r²SCAN gives an O atom (bonded to 2 In, 1 Ga and 1 Zn at 1.87 to 2.50 Å) in amorphous InGaZnO4 of low density (5.53 g/cm³) (defect-free, quenched sample 6) (remark: such values missed their lab check; a learned potential made the glass) a ¹⁷O C_Q of -2.83 MHz and an electric-field-gradient (EFG) asymmetry η of 0.44.